With r²SCAN, we obtain for a Si-centred dangling bond with mixed Si₂O back-bonding near SiO2 on Si-strained Si0.75Ge0.25(001) (0.7 Å into the Si0.75Ge0.25 from interface 2, total charge -1, reaction: Si-H → bare Si + H in a nearby bond) (remark: one path at one site in one model; more than one step, with one saddle converged; the same calculation in HSE06 missed its lab check) an energy of the transition state relative to the neutral passivated site alone and an electron at the conduction edge of Si0.75Ge0.25 of 3.06 eV.